Computed values

B₂C₂Y (P4/mbm) by r²SCAN => formation energy -0.53 eV atom⁻¹
InOSr₃ (Pm3̄m) by GGA-PBE => formation energy -1.29 eV atom⁻¹
B₂BeIr₅Mg₂ (P4/mbm) by GGA-PBE => formation energy -0.50 eV atom⁻¹
Ba2YUO6 (Fm-3m) by r²SCAN => formation energy -3.55 eV atom⁻¹
Pt₂Si₄U₃ (P6̄2m), NSP calculation by r²SCAN => formation energy -0.55 eV atom⁻¹
CNb₂P MAX phase by GGA-PBE => formation energy -0.81 eV atom⁻¹
ILu₃O₄ (Cmcm) by r²SCAN => formation energy -3.36 eV atom⁻¹
NiO₆PbSe₂ (Cmc2₁) by GGA-PBE => formation energy -0.88 eV atom⁻¹